Formula & Space group & System & Method & Strain energy per atom [meV/atom] & Uniaxial stress (+ tensile, − compressive) [GPa] \\
\hline
Mo₂WS₂Se₄ & Cm & +2.4% uniaxial deformation along [010] & rVV10 & 5.601 & 3.570 \\